Simulation summary

| crystal | symmetry | case | method | remark | result | experiment |
|---|---|---|---|---|---|---|
| Ta5W5Mo2 | #123 | - | r2SCAN | - | calculated band gap 0.00 eV | - |
| Hg2ZnTe2S | #36 | - | HSE06 | - | calculated least direct gap 0.79 eV; calculated band gap with spin-orbit coupling 0.64 eV | - |
| cubic molybdenum monocarbide | - | - | r2SCAN | - | formation energy 0.16 eV per atom | MoC (phase not stated): formation enthalpy -28.5 kJ/mol (298.15 K) |
| Ba3Ho2O6 | #139 | substitutional tin on the holmium site | the study of a defect in HSE06 (with r2SCAN's lattice and size correction) | 4f levels left out | defect's donor level by HSE06, below the conduction-band bottom 1.22 eV; defect's acceptor level by HSE06, above the valence-band top 2.77 eV; defect's deepest level by HSE06, from the nearer band edge 1.22 eV | - |
| Fe3CrV4O16 | C2 | - | r2SCAN+U | - | bulk modulus 151 GPa | - |
| La2Ga2Ge | #63 | - | r2SCAN | - | volume 25.0 Å³ per atom | - |
| BaV4O9 | #13 | neutral vanadium vacancy, V-rich | r2SCAN+U | - | formation energy 4.64 eV | - |
| Hf4InN2 | #63 | (001)-oriented surface | r2SCAN | - | surface energy 1.73 J/m² | - |
| Zn2Ta2O7 | #227 | - | r2SCAN | - | density 7.64 g/cm³; energy above competing phases 199 meV/atom; cohesive energy 5.91 eV/atom | - |
| CaV3O5 | Cmcm | - | HSE06 | - | calculated band gap 0.75 eV | - |
| MnFe3Al2 | #65 | (131)-oriented surface | r2SCAN | - | surface energy 1.86 J/m² | - |
| L12 HfIr3 | - | (111)-oriented surface | r2SCAN | - | adsorption energy of H2O by r2SCAN -0.95 eV; adsorption energy of NH3 by r2SCAN -1.23 eV; adsorption energy of H2O less that of NH3 by r2SCAN 0.273 eV | - |